First-principles data

Q: What does rev-vdW-DF2 on r2SCAN+rVV10 geometries give for the reaction Si-O + HBr → Si-Br + H-O of one molecule with one Si-O bond in non-crystalline Si4O5N2 (at one 1.62 Å bond picked for a low transition state, with the attacked Si bonded to 2 O and 2 N, and the leaving O to 2 Si at an angle of 132° to the bond) (remark: barely checked against measurements; a learned potential made the glass; probably about 0.2 eV too low, to judge by coupled cluster on molecules; the attacked bond doesn't fully break)?
A: The transition-state energy (relative to the free gas and the empty glass) is 0.53 eV and the activation barrier (from the molecule's lowest state beside the bond) is 0.87 eV.

Task: estimate the DFT-HSE06 result for Zr at the Si site near the interface of orthorhombic Hf0.5Zr0.5O2(100) on a-SiO2 (2.0 Å into the amorphous SiO2 from interface 1, at a site bonded to 4 O, Fermi level at the VBM of orthorhombic Hf0.5Zr0.5O2, against hcp Zr and Si) (remark: one site in one model; a hybrid's energy for a metal is a doubtful reference; not checked against measurements).
Answer: formation energy (charge 0) -1.11 eV